Comparing methods with experiment: cohesive energy

BaI2 (Pnma)
- expt.: 237 kcal/mol, or 3.426 eV per atom
- expt.: 3.55 eV per atom (heats of formation)
- calculated, r²SCAN+rVV10: 3.77 eV/atom

bcc Nb
- expt.: 7.71 eV per atom (heat of sublimation)
- expt.: 7.57 eV per atom (0 K)
- expt.: 7.47 eV per atom (0 K)
- expt.: 721.3 kJ/mol, or 7.476 eV per atom (bcc, heat of sublimation)
- calculated, r²SCAN: 6.43 eV/atom
- calculated, r²SCAN+rVV10: 6.77 eV/atom
- calculated, GGA-PBE: 6.99 eV/atom

IrS2 (Pnma)
- expt.: 4.77 eV per atom
- calculated, RPA, on the r²SCAN structure: 4.69 eV/atom
- calculated, r²SCAN: 4.86 eV/atom
- calculated, r²SCAN+rVV10: 5.11 eV/atom

α-Sr
- expt.: 39.7 kcal/mol, or 1.72 eV per atom (heat of sublimation)
- expt.: 39.1 kcal/mol, or 1.7 eV per atom (298 K)
- expt.: 39 kcal/mol, or 1.69 eV per atom (0 K, sublimation energy)
- expt.: 163.6 kJ/mol, or 1.696 eV per atom (sublimation enthalpy)
- calculated, r²SCAN: 1.8 eV/atom
- calculated, r²SCAN+rVV10: 1.94 eV/atom